Q: What does LAK ΔSCF on r²SCAN geometries give for a Zn atom (neighbours O at 1.87, 1.95 and 1.96 Å; nearest metal Ga at 3.10 Å) in underdense amorphous InGaZnO4 of density 5.24 g/cm³ (defect-free, quenched sample 3) (remark: not checked against measurements; a learned potential made the glass)?
A: The core-level Zn 2p binding-energy shift (relative to its element's mean in the defect-free film) is 0.83 eV.